Simulation summary

Formula, Case, Method, Remark, Morse estimate of the anharmonic vibrational wave number [cm-1]
α-cristobalite SiO₂(101) surface with 4.9 NH₂/nm², "band of the symmetric N-H stretch of weakly hydrogen-bonded NH2 bonded to Si (2 modes per cell) at the reacting site after the step N-H* + HfCl4 → N-HfCl3* + HCl, A_cell = 1.6 nm²", r2SCAN+rVV10, such values missed their lab check in r2SCAN+rVV10; one of several forms of this termination; the product may have lower forms; rough for a hydrogen-bonded group, 3303